We ran r²SCAN on a substitutional Rh impurity at the Cd site in chalcopyrite cadmium silicon arsenide [No. 122] (on 1 of 8 sublattice sites) and found that its lattice parameter a is 5.899 angstrom, its lattice constant c is 10.82 angstrom, its average distance from the dopant site to its 4 nearest neighbors is 2.418 angstrom and its change in average atomic volume is -1.760 %. When In<sub>2</sub>Y<sub>4</sub>O<sub>9</sub> [No. 8] is calculated with GGA-PBEsol, the CBM effective mass is 0.35 m_0.